Within DFT-HSE06, a neutral Al-on-Zn antisite defect in triclinic Al₄Zn₄Mg₅ [P1̄, No. 2] (periodic cell with 26 atoms) is found to have a DOS near E_F (about ±0.4 eV) of 0.353 states/eV per atom.

rhombohedral In₃VMg₂S₈ [R3̄m, No. 166] was studied in WC, where its DOS near E_F (about ±0.4 eV) equals 0.270 states/eV per atom, its spin polarisation near the Fermi level equals 99.36 % and its largest local magnetic moment (spin contribution) equals 1.875 μ_B.

gamma′-AlPt₃ was studied in r2SCAN+rVV10, where its DOS near E_F (about ±0.4 eV) equals 0.575 states/eV per atom.

cubic SnPtTa₆ [Pm3̄, No. 200] was studied in vdW-DF-cx, where its DOS near E_F (about ±0.4 eV) equals 1.115 states/eV per atom.

Within DFT-PBEsol, a Ni-on-Co substitution in rhombohedral GaCo₃Mg₂ [R3̄m, No. 166] (1 of 12 replaced) is found to have a DOS near E_F (about ±0.4 eV) of 0.888 states/eV per atom, a spin polarisation near the Fermi level of -52.58 %, a total magnetization of the cell of 12.6 μ_B and a largest local magnetic moment (spin contribution) of 1.250 μ_B.

monoclinic BiSnCoLa₄ [P2₁/m, No. 11] was studied in DFT-HSE06, where its DOS near E_F (about ±0.4 eV) equals 0.437 states/eV per atom.

zeta-Sn₃Cu₁₀ [P6₃/m, No. 176] was studied in HSEsol, where its DOS near E_F (about ±0.4 eV) equals 0.172 states/eV per atom.

Within DFT-r2SCAN, VCoGe [Pnma] is found to have a DOS near E_F (about ±0.4 eV) of 0.776 states/eV per atom.

A Ga-on-Au substitution in tetragonal Au₂YMg₂ [I4/mmm, No. 139] (1 of 10 replaced) was studied in DFT-HSE06, where its DOS near E_F (about ±0.4 eV) equals 0.427 states/eV per atom.

Within DFT-r2SCAN, Ge substituting for Ga (next to 1 Au and 2 Ga) in Sc3Au2Ga4 [C2/m] (1 in 16) is found to have a DOS near E_F (about ±0.4 eV) of 0.431 states/eV per atom.

An Au-on-Pb substitution in tetragonal CrPbCs₂Cl₆ [I4/m, No. 87] (1 of 4 replaced) was studied in DFT-r2SCAN, where its DOS near E_F (about ±0.4 eV) equals 0.128 states/eV per atom, its spin polarisation near the Fermi level equals 100 %, its total magnetization of the cell equals 15 μ_B and its largest local magnetic moment (spin contribution) equals 3.657 μ_B.

Within mTASK, a Fe-on-Pd substitution in B2 InPd (12.5% Fe-doped) is found to have a DOS near E_F (about ±0.4 eV) of 0.308 states/eV per atom, a spin polarisation near the Fermi level of -7.23 % and a largest local magnetic moment (spin contribution) of 2.920 μ_B.